DFT results

## Hf3Si [Pm-3m]
r2SCAN results
elastic constant (C11): 172 GPa
elastic constant (C12): 104 GPa
elastic constant (C44): 94.5 GPa

## Eu2VO4(SO4) [I-4m2]
r2SCAN results
electrons per atom (filled shells, Eu 5d): 1.0
band centre from the Fermi level (filled shells, Eu 5d): -5.25 eV
electrons per atom (filled shells, Eu 4f): 6.6
band centre from the Fermi level (filled shells, Eu 4f): -0.65 eV
electrons per atom (filled shells, V 3d): 2.9
band centre from the Fermi level (filled shells, V 3d): -5.20 eV

## Cs3BaPb2Cl9 [P-3m1]
r2SCAN+rVV10 results
mean Bader basin volume (Cs): 42.7 Å³
mean Bader basin volume (Ba): 27.0 Å³
mean Bader basin volume (Pb): 22.9 Å³
mean Bader basin volume (Cl): 37.2 Å³

## Ba3Zn8Ga3 [C2/m]
r2SCAN results
elastic constant (C44): 37.8 GPa
elastic constant (C55): 29.8 GPa
elastic constant (C66): 26.4 GPa
elastic constant (C15): 7.8 GPa
elastic constant (C25): 2.9 GPa
elastic constant (C35): 9.8 GPa

## Cr3Pd12In [P4/mmm]
r2SCAN results
nearest neighbours (Pd–Pd): 2.74 Å
nearest neighbours (Cr–Pd): 2.75 Å
nearest neighbours (Pd–In): 2.77 Å

## La3Se2S [P-3m1]
r2SCAN+rVV10 results
resistivity times mean free path along worst axis: 15.3 ×10⁻¹⁶ Ω m²

## Ag2PbRuBr8 [P2/m]
r2SCAN+rVV10 results
sizes of spin moments (with spin-orbit coupling, Ru): 0.97 μB

## Y2CoPdAl4 [Amm2]
r2SCAN results
unscreened plasma energy of free electrons: 3.65 eV
least unscreened plasma energy over polarisations: 2.85 eV
lowest plasmon: 15.03 eV
plasmonic quality −ε1/ε2 at 633 nm: 0.09
sunlight absorbed by an opaque piece: 44 %
daylight through a 10 nm film: 26 %

## Ac2MgGeO6 [P4/mmm]
r2SCAN with spin–orbit coupling results
valence spin splitting: 0.00 meV
valence spin splitting coefficient α: 0.00 eV Å
conduction spin splitting: 0.00 meV
conduction spin splitting coefficient α: 0.00 eV Å

## CuMnIn2Se4 [I-42m]
r2SCAN+rVV10 results
remark: metallic, and in good metals electrons carry most of the heat
bulk over shear modulus: 6.14
longitudinal sound speed: 3.34 km/s
transverse sound speed: 1.22 km/s
mean sound speed: 1.39 km/s
Debye temperature: 139 K
minimum lattice thermal conductivity: 0.37 W/(m K)

## Tl3Sr2US6 [C2/m]
r2SCAN+rVV10 results
largest spin moment within a sphere: 1.22 μB

## CuScHfS4 [Imma]
r2SCAN results
electron effective mass: 0.23 electron masses